First-principles data

Formula & Symmetry & Case & Method & Result \\
\hline
TiPdGe & P-62m & -1% uniaxial strain along [1-100] & DFT-LDA & electronic DOS in a window of about ±0.2 eV centered on the Fermi energy 0.574 states/eV per atom \\
tetragonal GaZnTiZr & No. 119 & (001) plane strained biaxially by -2.4% & AM05 & electronic DOS in a window of about ±0.2 eV centered on the Fermi energy 0.790 states/eV per atom; mean carrier speed at the Fermi energy 3.537 10⁵ m/s \\